Simulation summary

Task: estimate the HSE result for rhombohedral K2Pb(SeO3)2 (R-3m, no. 166).
Answer: computed minimum direct band gap 4.82 eV, computed band gap including spin-orbit coupling 4.03 eV and computed min. direct gap (incl. SOC) 4.43 eV

Task: estimate the r2SCAN+U result for monoclinic CsLi2UCl6 (C2/c, no. 15).
Answer: computed minimum direct band gap 2.58 eV and computed band gap including spin-orbit coupling 2.37 eV

Q: What does HSE give for orthorhombic SrCd2Br6·8H2O (P21212, no. 18)?
A: The computed minimum direct band gap is 4.47 eV and the computed band gap including spin-orbit coupling is 4.24 eV.

Task: estimate the HSE result for triclinic C15H12MoN2O6 (P-1, no. 2).
Answer: computed minimum direct band gap 1.92 eV and computed band gap including spin-orbit coupling 1.87 eV

Task: estimate the r2SCAN+rVV10 result for triclinic UC10O2N2H10Cl4 (P-1, no. 2).
Answer: computed minimum direct band gap 2.55 eV and computed band gap including spin-orbit coupling 2.34 eV

Task: estimate the HSE result for CsRh(SO4)2 (P-3).
Answer: computed minimum direct band gap 4.01 eV and computed band gap including spin-orbit coupling 3.98 eV

Q: What does GW (G0W0 from r2SCAN) give for InCr(BF4)F2 (P1)?
A: The computed minimum direct band gap is 5.21 eV, the computed band gap including spin-orbit coupling is 5.06 eV, the magnitude of the valence-band-edge exchange splitting is 1.46 eV, the separation of the spin-resolved conduction band edges Ec↑ and Ec↓ is 0.00 eV, the spectral weight of the quasiparticle peak at the VBM is 0.73 and the spectral weight of the quasiparticle peak at the CBM is 0.80.

Task: estimate the HSE result for monoclinic Cs6HCl3F2 (C2/m, no. 12).
Answer: computed minimum direct band gap 4.72 eV and computed band gap including spin-orbit coupling 4.68 eV

Task: estimate the HSE result for double perovskite Sr2LuNbO6.
Answer: computed minimum direct band gap 4.88 eV, computed band gap including spin-orbit coupling 4.83 eV and computed min. direct gap (incl. SOC) 4.83 eV

Task: estimate the HSE result for trigonal Mg2MnI6 (P-31m, no. 162).
Answer: computed minimum direct band gap 3.94 eV and computed band gap including spin-orbit coupling 3.77 eV

Task: estimate the r2SCAN+U result for tetragonal NpO3 (I4/mcm, no. 140).
Answer: computed minimum direct band gap 2.22 eV and computed band gap including spin-orbit coupling 1.39 eV

Task: estimate the HSE result for monoclinic Cu2HfSeS2 (C2/m, no. 12).
Answer: computed minimum direct band gap 1.30 eV, computed band gap including spin-orbit coupling 1.14 eV and computed min. direct gap (incl. SOC) 1.30 eV

Task: estimate the HSE result for Li4InF7 (F-43m).
Answer: computed minimum direct band gap 8.11 eV and computed band gap including spin-orbit coupling 8.10 eV

Q: What does r2SCAN+rVV10 give for monoclinic ZnBrF (P21/c, no. 14)?
A: The computed minimum direct band gap is 4.19 eV.

Q: What does HSE give for triclinic C10H8CoN6O4S2 (P-1, no. 2)?
A: The computed minimum direct band gap is 2.04 eV.

Q: What does HSE give for Sr2LaRuO6 (C2/m)?
A: The computed minimum direct band gap is 2.65 eV.

Q: What does HSE give for Cs2K4Fe2O5 (C2/m)?
A: The computed minimum direct band gap is 3.18 eV.

Q: What does HSE give for monoclinic AgBiF5 (C2/c, no. 15)?
A: The computed minimum direct band gap is 2.23 eV and the computed band gap including spin-orbit coupling is 2.13 eV.

Q: What does r2SCAN+U give for triclinic SrCaCoO4 (P-1, no. 2)?
A: The computed minimum direct band gap is 1.85 eV.

Q: What does HSE give for TlScVCl6 (P-31c)?
A: The computed minimum direct band gap is 3.22 eV and the computed band gap including spin-orbit coupling is 3.19 eV.

Task: estimate the HSE result for LiAg2VO4 (I-4).
Answer: computed minimum direct band gap 3.19 eV and computed band gap including spin-orbit coupling 2.90 eV

Q: What does r2SCAN+rVV10 give for triclinic C13H22O5 (P-1, no. 2)?
A: The computed minimum direct band gap is 5.16 eV.

Task: estimate the r²SCAN result for monoclinic LiCaGdSe3 (C2/m, no. 12).
Answer: computed minimum direct band gap 1.83 eV

Q: What does HSE give for Cs3RhO3 (Cmcm)?
A: The computed minimum direct band gap is 2.49 eV and the computed band gap including spin-orbit coupling is 2.40 eV.

Task: estimate the HSE result for CsKPtSe2 (Imm2).
Answer: computed minimum direct band gap 2.67 eV, computed band gap including spin-orbit coupling 1.99 eV and computed min. direct gap (incl. SOC) 2.62 eV

Q: What does HSE give for Y3FeAlS7 (P63)?
A: The computed minimum direct band gap is 2.79 eV.

Q: What does HSE give for tetragonal Cs2CeS2Br2 (I4/mmm, no. 139)?
A: The computed minimum direct band gap is 1.33 eV, the computed band gap including spin-orbit coupling is 1.16 eV and the computed min. direct gap (incl. SOC) is 1.16 eV.

Q: What does HSE give for tetragonal Ba2YO4 (I4/mmm, no. 139)?
A: The computed minimum direct band gap is 0.49 eV.

Q: What does r2SCAN+rVV10 give for triclinic C20H18CoN6O10 (P-1, no. 2)?
A: The computed minimum direct band gap is 1.59 eV.

Task: estimate the HSE result for Th2Ta2O9 (C2221).
Answer: computed minimum direct band gap 4.95 eV, computed band gap including spin-orbit coupling 4.81 eV and computed min. direct gap (incl. SOC) 4.81 eV

Q: What does HSE give for orthorhombic Ba5AlRu2O11 (Pnma, no. 62)?
A: The computed minimum direct band gap is 1.98 eV.

Q: What does HSE give for monoclinic Sr8NiMn2N8 (C2/m, no. 12)?
A: The computed minimum direct band gap is 0.86 eV.